Simulation summary

formula, symmetry, system, functional, result
hexagonal LaCl3, -, -, r2SCAN+D3(BJ)-ATM, mean atomic volume 26.5 Å³ per atom
Sc2InN3, P-3m1, "Mg on the In site, biaxially strained by +3% in the (0001) plane ({111} in cubic notation), substituted fraction 1/4", PET-OMat-S (machine-learned potential), substitutional energy -1.46 eV